First-principles data

When an isolated pair of neutral C and Tc atoms (lowest electronic state found, relative to the separate atoms) is calculated with scalar-relativistic r²SCAN (remark: not checked against measurements), the pair interaction energy at an interatomic distance of 0.15 Å is 8533.4 eV, the pair interaction energy at an interatomic distance of 0.2 Å is 5020.2 eV, the pair interaction energy at an interatomic distance of 0.25 Å is 3215.2 eV, the pair interaction energy at an interatomic distance of 0.3 Å is 2119.3 eV, the pair interaction energy at an interatomic distance of 0.35 Å is 1439.9 eV and the pair interaction energy at an interatomic distance of 0.4 Å is 1009.5 eV.
We ran scalar-relativistic PBE0 on a two-atom system of uncharged Xe and Ir in free space (lowest state found, referenced to the free atoms) (remark: not checked against measurements; lacks spin-orbit coupling, which matters here) and found that its pair interaction energy at an interatomic distance of 1.2 Å is 138.8 eV, its pair interaction energy at an interatomic distance of 1.3 Å is 89.98 eV, its pair interaction energy at an interatomic distance of 1.4 Å is 58.13 eV, its pair interaction energy at an interatomic distance of 1.5 Å is 37.55 eV, its pair interaction energy at an interatomic distance of 1.6 Å is 24.16 eV and its pair interaction energy at an interatomic distance of 1.8 Å is 9.706 eV.
We ran scalar-relativistic PBE0 on a two-atom system of uncharged Nb and Hg in free space (lowest state found, referenced to the free atoms) (remark: not checked against measurements) and found that its pair interaction energy at an interatomic distance of 0.35 Å is 10967.2 eV, its pair interaction energy at an interatomic distance of 0.4 Å is 7545.9 eV, its pair interaction energy at an interatomic distance of 0.45 Å is 5270.0 eV, its pair interaction energy at an interatomic distance of 0.5 Å is 3753.6 eV, its pair interaction energy at an interatomic distance of 0.6 Å is 2054.8 eV and its pair interaction energy at an interatomic distance of 0.7 Å is 1200.0 eV.
We ran scalar-relativistic MP2 on a two-atom system of uncharged Co and Ru in free space (lowest state found, referenced to the free atoms) (remark: not checked against measurements) and found that its pair interaction energy at an interatomic distance of 0.3 Å is 7667.6 eV, its pair interaction energy at an interatomic distance of 0.35 Å is 5145.8 eV, its pair interaction energy at an interatomic distance of 0.4 Å is 3573.0 eV, its pair interaction energy at an interatomic distance of 0.45 Å is 2547.3 eV, its pair interaction energy at an interatomic distance of 0.5 Å is 1867.9 eV and its pair interaction energy at an interatomic distance of 0.6 Å is 1007.8 eV.
When a two-atom system of uncharged Li and Be in free space (lowest state found, referenced to the free atoms) is calculated with scalar-relativistic r²SCAN (remark: not checked against measurements), the pair interaction energy at an interatomic distance of 0.25 Å is 261.2 eV, the pair interaction energy at an interatomic distance of 0.3 Å is 185.2 eV, the pair interaction energy at an interatomic distance of 0.35 Å is 134.0 eV, the pair interaction energy at an interatomic distance of 0.4 Å is 98.50 eV, the pair interaction energy at an interatomic distance of 0.45 Å is 73.45 eV and the pair interaction energy at an interatomic distance of 0.5 Å is 55.59 eV.
We ran scalar-relativistic PBE0 on a neutral He atom interacting with a second neutral He atom in vacuum (lowest state found, referenced to the free atoms) (remark: the same calculation in r2SCAN missed its lab check on noble gases' repulsion below 80 eV) and found that its pair interaction energy at an interatomic distance of 0.6 Å is 18.50 eV, its pair interaction energy at an interatomic distance of 0.7 Å is 12.68 eV, its pair interaction energy at an interatomic distance of 0.8 Å is 8.639 eV, its pair interaction energy at an interatomic distance of 0.9 Å is 5.842 eV, its pair interaction energy at an interatomic distance of 1 Å is 3.923 eV and its pair interaction energy at an interatomic distance of 1.1 Å is 2.617 eV.
We ran scalar-relativistic r²SCAN on a two-atom system of uncharged Si and Sr in free space (lowest state found, referenced to the free atoms) (remark: not checked against measurements) and found that its pair interaction energy at an interatomic distance of 1.1 Å is 77.25 eV, its pair interaction energy at an interatomic distance of 1.2 Å is 51.56 eV, its pair interaction energy at an interatomic distance of 1.3 Å is 34.27 eV, its pair interaction energy at an interatomic distance of 1.4 Å is 22.80 eV, its pair interaction energy at an interatomic distance of 1.5 Å is 15.21 eV and its pair interaction energy at an interatomic distance of 1.6 Å is 10.17 eV.
When a two-atom system of uncharged K and W in free space (lowest state found, referenced to the free atoms) is calculated with scalar-relativistic Hartree-Fock (remark: not checked against measurements; lacks spin-orbit coupling, which matters here), the pair interaction energy at an interatomic distance of 1 Å is 151.9 eV, the pair interaction energy at an interatomic distance of 1.1 Å is 101.1 eV, the pair interaction energy at an interatomic distance of 1.2 Å is 68.72 eV, the pair interaction energy at an interatomic distance of 1.3 Å is 47.78 eV, the pair interaction energy at an interatomic distance of 1.4 Å is 33.34 eV and the pair interaction energy at an interatomic distance of 1.5 Å is 23.38 eV.
We ran scalar-relativistic ωB97M-V on an isolated pair of neutral Ni and W atoms (lowest electronic state found, relative to the separate atoms) (remark: not checked against measurements) and found that its pair interaction energy at an interatomic distance of 0.8 Å is 398.3 eV and its pair interaction energy at an interatomic distance of 0.9 Å is 229.8 eV.
We ran scalar-relativistic ωB97M-V on a two-atom system of uncharged P and Sc in free space (lowest state found, referenced to the free atoms) (remark: not checked against measurements) and found that its pair interaction energy at an interatomic distance of 1 Å is 75.44 eV, its pair interaction energy at an interatomic distance of 1.1 Å is 47.34 eV, its pair interaction energy at an interatomic distance of 1.2 Å is 29.81 eV, its pair interaction energy at an interatomic distance of 1.3 Å is 19.10 eV, its pair interaction energy at an interatomic distance of 1.4 Å is 12.14 eV and its pair interaction energy at an interatomic distance of 1.5 Å is 7.288 eV.
When an isolated pair of neutral Zr and Cs atoms (lowest electronic state found, relative to the separate atoms) is calculated with scalar-relativistic LDA (remark: not checked against measurements), the pair interaction energy at an interatomic distance of 1.4 Å is 60.59 eV, the pair interaction energy at an interatomic distance of 1.5 Å is 41.32 eV, the pair interaction energy at an interatomic distance of 1.6 Å is 28.19 eV, the pair interaction energy at an interatomic distance of 1.8 Å is 12.51 eV, the pair interaction energy at an interatomic distance of 2 Å is 4.963 eV and the pair interaction energy at an interatomic distance of 2.2 Å is 1.463 eV.
When a two-atom system of uncharged Sr and Ag in free space (lowest state found, referenced to the free atoms) is calculated with scalar-relativistic LDA (remark: not checked against measurements), the pair interaction energy at an interatomic distance of 0.3 Å is 10600.3 eV, the pair interaction energy at an interatomic distance of 0.35 Å is 7218.4 eV, the pair interaction energy at an interatomic distance of 0.4 Å is 5100.8 eV, the pair interaction energy at an interatomic distance of 0.45 Å is 3585.2 eV, the pair interaction energy at an interatomic distance of 0.5 Å is 2594.1 eV and the pair interaction energy at an interatomic distance of 0.6 Å is 1472.3 eV.